DFT results

At the r²SCAN level, double perovskite Ba2MgMoO6 (300 K) shows a median free path of the heat carriers of 46 nm, a median heat-carrier speed of 3.1 km/s and a median phonon lifetime (heat-carrying modes) of 11 ps.
At the HSE06 + spin-orbit coupling level, electrons in the conduction band of Pu2C3-type Y2C3 shows a Seebeck coefficient (1e+18 cm⁻³ doping, 600 K) of -7 μV K⁻¹, a Seebeck coefficient (1e+19 cm⁻³ doping, 600 K) of -8 μV K⁻¹, a Seebeck coefficient (1e+20 cm⁻³ doping, 600 K) of -12 μV K⁻¹ and a Seebeck coefficient (1e+21 cm⁻³ doping, 600 K) of -45 μV K⁻¹.